{"compound": "low-density amorphous InGaZnO4 (5.24 g/cm³)", "system": "O atom (bonded to 1 In, 1 Ga and 2 Zn; 2.95 Å from the defect) at an O vacancy (charge 0; the missing O was bonded to 2 Ga and 1 Zn; nearest metals Zn at 1.4 Å, Ga at 1.7 Å, Ga at 2.8 Å, Ga at 3.6 Å and In at 3.7 Å)", "method": "HSE06 on r²SCAN geometries", "remark": "such values missed their lab check; a learned potential made the glass", "C_Q(¹⁷O) [MHz]": 2.88}